Compound & Space group & Method & Result \\
\hline
K$_{2}$LiF$_{4}$ (potassium lithium fluoride) & #12 & r2SCAN & closest Li–F contact distance 1.94 Å; closest K–F contact distance 2.66 Å \\
(H$_{3}$O)Cl·5H$_{2}$O & #57 & r2SCAN+rVV10 & closest O–H contact distance 0.97 Å; closest H–Cl contact distance 2.17 Å \\
Fr$_{2}$NpO$_{4}$ (francium neptunium oxide) & #139 & r2SCAN & closest Np–O contact distance 1.89 Å; closest Fr–O contact distance 3.15 Å \\
LuPS$_{4}$ & #2 & r2SCAN+rVV10 & closest P–S contact distance 2.00 Å; closest Lu–S contact distance 2.65 Å \\
Cs$_{2}$RbMgCl$_{5}$ (cesium rubidium magnesium chloride) & #71 & r2SCAN+rVV10 & closest Mg–Cl contact distance 2.46 Å; closest Cs–Cl contact distance 3.38 Å; closest Rb–Cl contact distance 3.57 Å \\
C$_{18}$H$_{14}$Cl$_{2}$N$_{2}$Zn & #2 & r2SCAN+rVV10 & closest H–C contact distance 1.08 Å; closest N–C contact distance 1.32 Å; nearest-neighbour C–C distance 1.37 Å; closest N–Zn contact distance 2.03 Å; closest Zn–Cl contact distance 2.24 Å \\
BaScReO6 & P312 & r2SCAN & closest Re–O contact distance 1.88 Å; closest Sc–O contact distance 2.09 Å; closest Ba–O contact distance 2.70 Å \\
Ta-V-Cr-Al compound Ta$_{3}$VCr$_{7}$Al & #156 & r2SCAN & nearest-neighbour Cr–Cr distance 2.37 Å; closest V–Cr contact distance 2.45 Å; closest Ta–Cr contact distance 2.83 Å; closest Cr–Al contact distance 2.84 Å \\
Sc-Ir-Ga compound ScIrGa & #189 & r2SCAN & closest Ir–Ga contact distance 2.57 Å; closest Sc–Ir contact distance 2.79 Å \\
Tm$_{2}$Te$_{3}$ (thulium telluride) & #70 & r2SCAN+rVV10 & closest Tm–Te contact distance 3.01 Å \\
Sc$_{3}$Sb (scandium antimonide) & #59 & r2SCAN & nearest-neighbour Sc–Sc distance 2.97 Å; closest Sc–Sb contact distance 3.04 Å \\
Fe4As5O13 & P-1 & r2SCAN+U & closest As–O contact distance 1.75 Å; closest Fe–O contact distance 1.93 Å \\